thermal ALD of Mo on Mo(111) from MoOCl4, then B2H6, doses: 10 Pa for 2 s then 100 Pa for 10 s, with 5 s purges
functional: a mean-field microkinetic model on rev-vdW-DF2 (worse than guessing on published processes)
remark: this model missed its lab check; saturation is unsure, as dense layers rebuild the surface; etching; that may be false, as this functional puts deposition too far uphill
net Mo loading per cycle at T = 400 °C: -1.9 atoms/nm²

a single Mo adatom on Ru(0001) with Mg in a quarter of its top layer
functional: transition-state theory on r2SCAN+rVV10 with PBEsol's prefactor
remark: not checked against measurements; the program warned about an electronic state; the slab's magnetism may be an artefact; the added element's arrangement is assumed
Γ_hop per path in the easiest direction at 25 °C: 4.9e-29 s⁻¹
Γ_hop per path in the easiest direction at 100 °C: 8.3e-21 s⁻¹

monoclinic ZrO₂, interstitial vanadium atom, at the global minimum of its migration energy profile
functional: DD-r2SCAN
remark: a rival form or path lies close; the supercell may bias an open shell's anisotropy; not checked against measurements
lowest principal value of the defect elastic dipole, q = +2, Fermi energy at the valence-band maximum (expansion positive): -5.7 eV
middle of the three eigenvalues of the elastic dipole P, charge state q = +2, Fermi level pinned at the VBM, P > 0 for expansion: 10.9 eV
largest elastic dipole eigenvalue at charge +2, Fermi energy at the valence-band maximum (positive if the lattice expands): 18.5 eV

wurtzite AlN with Ca on 8.33% of the cation sites and Ti on 8.33% of the cation sites, (0001) film at +2% biaxial strain, one quasi-random Al40Ca4Ti4N48 cell, lowest unconstrained path found for polarization reversal in 48 formula units
functional: HSE06 on r2SCAN+rVV10 geometries
computed VBM–CBM gap (at the transition state): 2.98 eV